N dangling bond (backed by two Si) near the interface of nitrided SiO2 on Si0.75Ge0.25(110) strained to Si, located in Si0.75Ge0.25, interface 2 at a distance of 0.2 Å
functional: HISS
remark: one site in one model; one charge is only metastable; the defect moves or rebonds away from this site; the same calculation in HSE06 failed its lab check on Si and SiC
transition level above valence band of Si0.75Ge0.25 (0/-1): 1.38 eV

Si vacancy with added 3 H near the interface of HfO2/SiO2 on Si0.75Ge0.25(001) strained to Si, Si0.75Ge0.25 side, 3.1 Å from interface 1, i.e. the upper (001) face of Si0.75Ge0.25 meeting SiO2
functional: hybrid DFT (HSE06)
remark: one site in one model; this method missed its lab check
transition level above valence band of Si0.75Ge0.25 (+1/0): 0.04 eV
transition level above valence band of Si0.75Ge0.25 (0/-1): 0.66 eV

Ge vacancy near the heterointerface of Si0.75Ge0.25 coherently grown on Si(001), in the Si0.75Ge0.25, 7.6 Å away from interface 1, site bonded to 2 germanium and 2 silicon atoms
functional: DFT (r2SCAN)
remark: one site in one model; a nearby site is lower; a lower state of another sort isn't counted; the same calculation in HSE06 missed its lab check
transition level above valence band of Si0.75Ge0.25 (-1/-2): 0.34 eV